First-principles data

Task: estimate the r²SCAN+rVV10 result for the band of the antisymmetric Mo-O stretch of O bonded to Mo (one mode per cell) at the reacting site after the step O-H* + MoO2Cl2 → O-MoO2Cl* + HCl on Si(100)-2×1 saturated with one OH and one H per dimer (OH groups aligned on one side of the row) (cell area 1.2 nm²) (remark: not checked against measurements; this method's intensities are noisy on Si and Ge, and weak ones by twofold or more; the product may have lower forms).
Answer: infrared intensity per cell for polarization perpendicular to the surface 87 km/mol

Q: What does DFT (PBEsol) give for the band of the O-H stretch of weakly hydrogen-bonded OH bonded to Si (one mode per cell) at the reacting site after the step O-H* + Hf(OMe)4 → O-Hf(OMe)3* + MeOH on α-cristobalite SiO2(101) with 4.9 single silanols per nm² (1.6 nm² cell) (remark: not checked against measurements; the product may have lower forms; rough, from few k-points)?
A: The in-plane IR intensity per cell (x + y) is 380 km/mol.